Computed values

crystal; space group; system; theory; remark; result
monoclinic gallium oxide; -; point defect Sr_Ga, charge +1, spin 1, on the Ga site with 6 O at a mean 2.00 Å, about Cs symmetry, nucleus: O with 3 Ga at 1.87 to 2.08 Å, 2.36 Å from the atom with the most spin, mean of 2 alike; DD-PBE0 on HSE06 geometries; a lower, rearranged state exists; "isotropic ¹⁷O hyperfine coupling a -35.6 MHz; axial ¹⁷O hyperfine coupling b (A∥ = a + 2b) -26.8 MHz; net spin on the atom (in its Voronoi cell) 0.326 electrons"
ferroelectric orthorhombic hafnium oxide; -; (Y_Hf–Y_Hf) defect complex, charge -1, spin 1/2, about C1 symmetry, nucleus: O with 2 Hf at 2.05 to 2.09 Å and 2 Y at 2.19 to 3.02 Å, 2.67 Å from the atom with the most spin; PBEsol on HSE06 geometries; "this charge is never the stable one; the electron may be partly the host's own"; "isotropic ¹⁷O hyperfine coupling a -7.08 MHz; axial ¹⁷O hyperfine coupling b (A∥ = a + 2b) -13.4 MHz; quadrupole coupling eQVzz/h of ¹⁷O 1.78 MHz; net spin on the atom (in its Voronoi cell) 0.086 electrons"
monoclinic ZrO2; P21/c; Ag on Zr's site, charge -2, spin 1/2, about C1 symmetry, nucleus: O with 2 Zr at 1.99 to 2.08 Å and 1 Ag at 2.07 Å, 2.07 Å from the atom with the most spin; DD-PBE0 on HSE06 geometries; -; "isotropic ¹⁷O hyperfine coupling a -58.7 MHz; axial ¹⁷O hyperfine coupling b (A∥ = a + 2b) -21.4 MHz; quadrupole coupling eQVzz/h of ¹⁷O -2.96 MHz; net spin on the atom (in its Voronoi cell) 0.130 electrons"
magnesium oxide; -; point defect Os_Mg, charge -1, spin 1/2, about D4h symmetry, nucleus: O with 5 Mg at 1.90 to 2.07 Å and 1 Os at 2.43 Å, 2.43 Å from the atom with the most spin, mean of 2 alike; DD-PBE0 on HSE06 geometries; -; "isotropic ¹⁷O hyperfine coupling a -142 MHz; axial ¹⁷O hyperfine coupling b (A∥ = a + 2b) -16.3 MHz; quadrupole coupling eQVzz/h of ¹⁷O -0.23 MHz; net spin on the atom (in its Voronoi cell) 0.116 electrons"
sapphire (alumina); -; point defect Cr_Al, charge +2, spin 1/2, about C1 symmetry, nucleus: O with 1 Cr at 1.68 Å and 3 Al at 1.99 to 2.23 Å, 1.68 Å from the atom with the most spin; r2SCAN on HSE06 geometries; in a test radical the isotropic part was over 25% off the all-electron value; "isotropic ¹⁷O hyperfine coupling a 12.1 MHz; axial ¹⁷O hyperfine coupling b (A∥ = a + 2b) 5.83 MHz"
HfZrO4; Pc; Al on Zr's site next to La on Zr's site, polar orthorhombic phase, Hf and Zr in alternate (001) planes, charge -1, spin 1/2, about C1 symmetry, nucleus: O with 1 Al at 1.87 Å, 1 O at 2.09 Å, 1 Hf at 2.12 Å and 1 La at 2.46 Å, 2.09 Å from the atom with the most spin; HSE; this charge is never the stable one; "isotropic ¹⁷O hyperfine coupling a -73.8 MHz; axial ¹⁷O hyperfine coupling b (A∥ = a + 2b) -72.4 MHz; quadrupole coupling eQVzz/h of ¹⁷O -6.82 MHz; field-gradient asymmetry η 0.79; net spin on the atom (in its Voronoi cell) 0.443 electrons; net s spin on the atom (in its PAW sphere) 0.012 electrons"
HfSiO4; I41/amd; Y on Hf's site next to interstitial H, charge +1, spin 1/2, about C1 symmetry, nucleus: O with 1 Si at 1.66 Å and 2 Hf at 2.20 to 2.26 Å, 2.43 Å from the atom with the most spin; PBEsol on HSE06 geometries; -; "isotropic ¹⁷O hyperfine coupling a -19.7 MHz; axial ¹⁷O hyperfine coupling b (A∥ = a + 2b) -33.3 MHz; quadrupole coupling eQVzz/h of ¹⁷O 2.54 MHz; net spin on the atom (in its Voronoi cell) 0.213 electrons"
cubic yttrium oxide; -; point defect Fe_Y, charge -2, spin 3/2, on the Y site with 6 O at a mean 2.28 Å, about C1 symmetry, nucleus: O with 4 Y at 2.23 to 2.30 Å, 3.77 Å from the atom with the most spin; r2SCAN on HSE06 geometries; in a test radical the isotropic part was over 25% off the all-electron value; "isotropic ¹⁷O hyperfine coupling a 2.33 MHz; axial ¹⁷O hyperfine coupling b (A∥ = a + 2b) 0.32 MHz"
α-quartz silica; P3_221, #154; (Sn_Si–Cu_i) defect complex, charge +2, spin 1/2, about C1 symmetry, nucleus: O with 1 Si at 1.67 Å, 1 Sn at 1.97 Å and 1 Cu at 2.09 Å, 2.09 Å from the atom with the most spin; r2SCAN on HSE06 geometries; in a test radical the isotropic part was over 25% off the all-electron value; "isotropic ¹⁷O hyperfine coupling a -38.2 MHz; axial ¹⁷O hyperfine coupling b (A∥ = a + 2b) -10.3 MHz"
rutile GeO2; P42/mnm; Ag on Ge's site, charge 0, spin 1/2, about D2h symmetry, nucleus: O with 2 Ge at 1.82 Å and 1 Ag at 2.05 Å, 2.05 Å from the atom with the most spin, mean of 2 alike; r2SCAN on HSE06 geometries; in a test radical the isotropic part was over 25% off the all-electron value; "isotropic ¹⁷O hyperfine coupling a -119 MHz; axial ¹⁷O hyperfine coupling b (A∥ = a + 2b) -29.1 MHz"